Formula, Symmetry, Case, Functional, Result, expt.
InCo4Se8, I-4m2, "Te at the Se position (3-fold site), 1 in 16", PBEsol, substitution energy 0.15 eV, -
ScInN2, Pmc21, -, GAM, average electronic part of the relative permittivity 6.535; directionally averaged long-wavelength refractive index 2.556, -
In2PtSc, C2/m, "neutral Pt-on-In antisite (4-fold site), 32-atom cell", HSE06, density of states N(E) averaged over approximately EF ± 0.4 eV 0.435 states/eV per atom, -
stannite HgCu2GeS4, -, "Cd at the Ge position, 1 in 4", HSE06, theoretical largest eigenvalue gap in the neighborhood of the Fermi level 1.009 eV; theoretical E_gap (HOMO-LUMO) 0.000 eV, "undoped HgCu2GeS4 (high-temperature orthorhombic, Pmn21): band gap 1.6 eV"